According to PBE, rhombohedral Nb3CN2 [No. 155] has a density of electronic states g(E) within roughly 0.4 eV on either side of the Fermi level of 0.392 states/eV per atom.

At the PBE level, a V(La)^0 center (site 3 of 3) in monoclinic La3YO6 [No. 6] (30 atoms/cell) shows a total magnetic moment per cell of 3 Bohr magnetons and a maximum local spin moment of 0.559 Bohr magnetons.

At the LDA (VWN) level, a two-dimensional crystal of rhombohedral NiTe [No. 166] (2-layer-thick film) shows a density of electronic states g(E) within roughly 0.2 eV on either side of the Fermi level of 0.737 states/eV per atom.

According to PET-OMAD-S (machine-learned potential), a (11-20)-oriented hexagonal YGa2 surface [No. 191] (film thickness 10.6 Å) has an E_surf of 1.23 J/m^2.